Simulation summary

DFT-r2SCAN predicts that AgCNS (space group C2/c, No. 15) (-1.5% (100) biaxial strain) has a longest distance from Ag to its first shell of neighbours of 2.128 Å and a strain normal to the (100) plane of 2.494 %. DFT-r2SCAN gives Ag3PSe4 (space group Pmn2_1, No. 31) (+0.8% (100) biaxial strain) a longest distance from Ag to its first shell of neighbours of 3.210 Å and a strain normal to the (100) plane of -0.757 %. DFT-r2SCAN gives Ag2CuAu9 (space group C2/m, No. 12) (-0.75% (100) biaxial strain) a longest distance from Ag to its first shell of neighbours of 2.921 Å and a strain normal to the (100) plane of 0.875 %. DFT-r2SCAN predicts that Ag2CuF4 (space group Cmce, No. 64) (+0.5% (001) biaxial strain) has a longest distance from Ag to its first shell of neighbours of 2.513 Å and a strain normal to the (001) plane of -0.795 %. DFT-r2SCAN gives Cu5AuAg2In6Sn2 (space group Fmm2, No. 42) (+2.4% (010) biaxial strain) a longest distance from Ag to its first shell of neighbours of 3.158 Å and a strain normal to the (010) plane of -2.606 %. DFT-r2SCAN gives Ni2AgS4 (space group P2/m, No. 10) (-0.8% (001) biaxial strain) a longest distance from Ag to its first shell of neighbours of 2.553 Å and a strain normal to the (001) plane of 0.958 %. DFT-HSE06 predicts that Ag2GeSSe2 (space group Cmc2_1, No. 36) has a longest distance from Ag to its first shell of neighbours of 2.742 Å. DFT-r2SCAN gives Y3AgPd2Si2Ge (space group Amm2, No. 38) (uniaxially strained by +3% along [100]) a longest distance from Ag to its first shell of neighbours of 3.291 Å and a mean transverse strain of -1.197 %. DFT-r2SCAN predicts that Co2AgNi5 (space group P2, No. 3) (+0.75% (001) biaxial strain) has a longest distance from Ag to its first shell of neighbours of 2.603 Å and a strain normal to the (001) plane of -0.464 %. r²SCAN+D3(BJ) predicts that AgSb2F12 (silver(II) hexafluoroantimonate) (space group P-1, No. 2) (+0.8% (001) biaxial strain) has a longest distance from Ag to its first shell of neighbours of 2.141 Å and a strain normal to the (001) plane of -0.653 %. DFT-r2SCAN gives Ag2ZnGa2S5 (space group Cm, No. 8) (-1% (001) biaxial strain) a longest distance from Ag to its first shell of neighbours of 2.554 Å and a strain normal to the (001) plane of 1.162 %. DFT-r2SCAN gives Sr3CaAg8 (space group C2, No. 5) (pressurized to 2 GPa) a longest distance from Ag to its first shell of neighbours of 3.479 Å and a change in volume of -3.735 %. DFT-HSE06 predicts that Ag2CdZn3Ga2S8 (space group P1) (at 6 GPa) has a longest distance from Ag to its first shell of neighbours of 2.502 Å and a change in volume of -7.107 %. DFT-PBEsol gives Co2Ag3Cu3 (space group Amm2, No. 38) a longest distance from Ag to its first shell of neighbours of 2.943 Å. DFT-HSE06 gives Ag3LaGa2O6 (space group C2/m) (-2% uniaxial strain along [100]) a longest distance from Ag to its first shell of neighbours of 2.079 Å and a mean transverse strain of 0.529 %. DFT-r2SCAN gives MgTiAg4 (space group Cmmm) (-1.5% uniaxial strain along [100]) a longest distance from Ag to its first shell of neighbours of 3.011 Å and a mean transverse strain of 0.346 %. DFT-r2SCAN gives AgC2N3 (silver dicyanamide) (space group Pnma, No. 62) (+1.5% (001) biaxial strain) a longest distance from Ag to its first shell of neighbours of 2.076 Å and a strain normal to the (001) plane of -1.617 %. DFT-r2SCAN gives Ni2AgCu5 (space group Pmm2) (-3% uniaxial strain along [100]) a longest distance from Ag to its first shell of neighbours of 2.771 Å and a mean transverse strain of 1.089 %. DFT-r2SCAN predicts that Ag3P11 (space group Cm, No. 8) (-4.5% (001) biaxial strain) has a longest distance from Ag to its first shell of neighbours of 2.557 Å and a strain normal to the (001) plane of 4.096 %. DFT-HSE06 gives SrLaAgSe3 (space group C2/m, No. 12) (-1.5% (010) biaxial strain) a longest distance from Ag to its first shell of neighbours of 2.776 Å and a strain normal to the (010) plane of 1.033 %. DFT-r2SCAN predicts that Ni12AlAgCu2 (space group P-1, No. 2) has a longest distance from Ag to its first shell of neighbours of 2.583 Å. DFT-r2SCAN gives Mg4La2AuAg (space group Amm2, No. 38) (+1.2% (010) biaxial strain) a longest distance from Ag to its first shell of neighbours of 3.260 Å and a strain normal to the (010) plane of -1.493 %. DFT-r2SCAN gives Ag (silver) (+1.5% (111) biaxial strain) a longest distance from Ag to its first shell of neighbours of 2.946 Å. DFT-r2SCAN gives Ag6Si2O7 (silver pyrosilicate) (space group P2/c, No. 13) (uniaxially strained by +3% along [010]) a longest distance from Ag to its first shell of neighbours of 2.548 Å and a mean transverse strain of -0.814 %.